Ba3 Cl2 Dy2 O5 [Fmmm], strontium replacing dysprosium (SrDy), substituted fraction x = 1/4 | PBEsol | density of states within about 0.4 eV of the Fermi level 0.561 states/eV per atom | spin polarisation near the Fermi level -100 % | net spin moment of the cell 16 μB | largest spin moment on one atom 5.045 μB
As1 Bi1 La4 Se2 [P2/m], lead replacing bismuth (PbBi), doped with 25% lead | r2SCAN | density of states within about 0.4 eV of the Fermi level 0.422 states/eV per atom
Ta4AlC3 [P63/mmc], Au substituting for Ta (6-fold site), 3.12% Au | HSE06 | density of states within about 0.4 eV of the Fermi level 0.229 states/eV per atom
Ir4 Si4 Ta3 Zr1 [Pm], neutral tantalum vacancy (VTa) (next to 6 Ir, 5 Si, 2 Ta and 2 Zr), 24 atoms/cell | vdW-DF3-opt1 | density of states within about 0.4 eV of the Fermi level 0.520 states/eV per atom
LuAuSi [P-6m2], Ge substituting for Si, 1 in 8 | HSE06 | density of states within about 0.4 eV of the Fermi level 0.175 states/eV per atom
Mo4 Ti1 [R-3m], silver replacing titanium (AgTi), substituted fraction x = 1/7 | HSE12s | density of states within about 0.4 eV of the Fermi level 0.523 states/eV per atom
As1 Ti2 [Pnma], gallium replacing arsenic (GaAs), substituted fraction x = 1/8 | HSE06 | density of states within about 0.4 eV of the Fermi level 0.632 states/eV per atom
Sn3Se4, Bi substituting for Sn (site 1 of 2) in a sheet, 1 in 12 | SCAN+rVV10 (remark: doubtful: the cells may differ in a second way, such as a distortion that only some of them made, so their differences needn't come from the stated change) | density of states within about 0.4 eV of the Fermi level 0.404 states/eV per atom